Simulation summary

r2SCAN+rVV10 gives Li2SrNi2N2 (Cmmm, No. 65) a maximum plasma frequency over all directions of 7.80 eV and a range of the plasma energy ħω_p over all directions (highest minus lowest) of 6.36 eV.
r2SCAN meta-GGA predicts that cubic tantalum(III) nitride has a calculated Eg of 0.00 eV. Experiment gives it a band gap of 0 eV (NaCl type, a metal, no gap).